First-principles data

Q: What does r2SCAN meta-GGA give for Pd2GeSb [P21/c]?
A: The average QTAIM atomic volume of Pd is 17.9 Å³, the average QTAIM atomic volume of Ge is 16.1 Å³ and the average QTAIM atomic volume of Sb is 21.9 Å³.

Task: estimate the r2SCAN meta-GGA result for La3Co4P4 [Immm].
Answer: average QTAIM atomic volume of La 19.9 Å³, average QTAIM atomic volume of Co 13.4 Å³ and average QTAIM atomic volume of P 18.7 Å³

Task: estimate the r2SCAN meta-GGA result for NaYbIrH6 [F-43m].
Answer: average QTAIM atomic volume of Na 8.4 Å³, average QTAIM atomic volume of Yb 16.0 Å³, average QTAIM atomic volume of Ir 18.9 Å³ and average QTAIM atomic volume of H 7.9 Å³

Task: estimate the r2SCAN meta-GGA result for Bi3TaO7 [C2221].
Answer: average QTAIM atomic volume of Bi 18.2 Å³, average QTAIM atomic volume of Ta 9.2 Å³ and average QTAIM atomic volume of O 14.3 Å³